Calculated properties

Calculations on TaNbNi2Al4 [Cm] (at 5 GPa) with LAK yield a DOS within ~0.2 eV of E_F of 0.704 states/eV per atom. Calculations on tetragonal Sr2TiRuO6 [I4/m, tetragonal] with r²SCAN yield a DOS within ~0.2 eV of E_F of 0.218 states/eV per atom, a spin polarization around the Fermi energy of -100 % and a maximum site-projected spin moment of 1.458 Bohr magnetons. Calculations on alpha-Tl with LDA yield a DOS within ~0.2 eV of E_F of 0.403 states/eV per atom and an average electron speed at the Fermi level of 11.87 10⁵ m/s. With WC, we obtain for NbVN2 [Pmm2] a DOS within ~0.2 eV of E_F of 0.138 states/eV per atom.